First-principles data

Ar lattice diffusion in face-centred cubic Rh by RPBE (remark: the same calculation in r2SCAN missed its lab check) → relative energy of substitutional Ar, referenced to the most stable Ar state there 0.00 eV, energy of substitutional Ar paired with an Rh-site vacancy, relative to the lowest-energy Ar state there 0.38 eV